Computed values

Compound, Symmetry, Case, Method, Remark, Result
rock-salt zirconium nitride, -, -, DFT (PBEsol), without LO-TO splitting, top optical phonon 494 cm⁻¹
Fe₂CoNi, P4/mmm, -, DFT (PBEsol), -, net moment 1.78 μB per atom
Cd₃S₂Se, Cm, -, SCAN, -, mean electron mass 0.13 electron masses
PbZn4S5, I4/mmm, -, DFT (PBE), doubtful, density of states within about 0.2 eV of the Fermi level 0.103 states/eV per atom
WMoSe₂Te₂, P3m1, uniaxial strain ∥ [112̄0]: +0.75%, HSE06 hybrid DFT, -, calculated smallest direct gap 1.562 eV
Pb4SnSe3Te2, Cm, -, PET-OMAD-S (machine-learned potential), without LO-TO splitting, top optical phonon 146 cm⁻¹
BC₂As, Pmm2, -, DFT (PBEsol), without LO-TO splitting, top optical phonon 966 cm⁻¹
Ir₂PtNi, Pmmm, -, DFT-LDA, -, density of states within about 0.2 eV of the Fermi level 1.312 states/eV per atom; mean Fermi velocity 2.973 10⁵ m/s